Calculated properties

At the HSE level, the (10-10) surface of hexagonal EuHgPb (P6<sub>3</sub>mc, #186) (8.6 Å thin film) shows a net spin moment of 2.39 μB/atom.

At the HSE level, neutral Co on the Mn site (site 2 of 2) in hexagonal Mn<sub>6</sub>IrCo (P-6m2, #187) (24-atom simulation cell, with respect to the elemental phases) (remark: doubtful: it includes the strain energy of another functional's geometry) shows an E<sub>form</sub> of -1.27 eV.

According to r²SCAN, Ni8Cu (I4/mmm) has a length of lattice vector a of 7.406 angstrom and a cell parameter along the c axis of 3.486 angstrom.

At the GGA-PBEsol level, substitutional Mg on the Sc site (11-fold site) in rhombohedral Sc<sub>4</sub>Pt<sub>2</sub>Zn (R-3m, #166) (site fraction 1/16) shows a substitution energy of 0.12 eV.

At the HSE level, substitutional Zn on the Ga site in hexagonal LaRu<sub>2</sub>Ga<sub>3</sub> (P6/mmm, #191) (site fraction 1/18) shows a DOS within ~0.4 eV of E<sub>F</sub> of 0.583 states/eV per atom.

At the r2SCAN+SOC level, the (110) surface of Ta4WMo (P4/mmm) (9.1 Å film) shows a surface energy γ of 2.78 J/m^2.

According to r2SCAN+SOC, the (100) surface of WTiSiGe3 (C2) (10.5 Å film) has a DOS within ~0.2 eV of E<sub>F</sub> of 0.454 states/eV per atom.

According to HSE, monoclinic YWN<sub>3</sub> (C2/c, #15) has a computed energy gap of 3.35 eV.

According to r²SCAN, RbLi2InCl6 (No. 148) has a formation energy of -1.87 eV per atom.

At the HSE level, the neutral F interstitial in monoclinic InGa<sub>5</sub>PAs<sub>5</sub> (Pm, #6) (24-atom host supercell) shows a computed largest E<sub>g</sub> near the Fermi energy of 1.262 eV and a computed ε(lowest unoccupied) − ε(highest occupied) of 0.000 eV.

At the PBEsol+DMFT level, tetragonal Pt<sub>5</sub>Ni<sub>3</sub> (P4/mmm, #123) shows a long-time d-shell moment in the paramagnet (maximum over sites) of 0.354 Bohr magnetons and a largest instantaneous d-electron local moment of 1.068 Bohr magnetons.

At the LDA level, β-Ga2O3 (C2/m) shows a computed largest E<sub>g</sub> near the Fermi energy of 2.173 eV and a computed ε(lowest unoccupied) − ε(highest occupied) of 2.173 eV. Experiment gives Ga2O3 (C2/m) a band gap of 4.9 eV (monoclinic).

According to GGA-PBEsol, substitutional Te on the Se site (site 2 of 3) in triclinic Pb<sub>7</sub>S<sub>4</sub>Se<sub>3</sub> (P1, #1) (site fraction 1/6) has a length of lattice vector a of 4.275 angstrom, a b of 4.267 angstrom, a cell parameter along the c axis of 21.16 angstrom, a mean distance between the dopant and its 6 nearest neighbours of 3.079 angstrom and a change in cell volume per atom of 1.507 %.

At the rVV10 level, substitutional W on the Ta site in tetragonal HfTaSe (P4/nmm, #129) (site fraction 1/8) shows a DOS within ~0.4 eV of E<sub>F</sub> of 0.551 states/eV per atom.

At the r²SCAN level, the (0001) surface of hexagonal Au<sub>2</sub>Bi<sub>3</sub> (P6<sub>3</sub>/mmc, #194) (13.3 Å thin film) shows a surface energy γ of 0.47 J/m^2.

At the PET-OMat-S (machine-learned potential) level, monoclinic Pd<sub>5</sub>Zn<sub>6</sub> (C2/m, #12) (remark: without LO-TO splitting) shows a top zone-centre optical mode of 217 1/cm.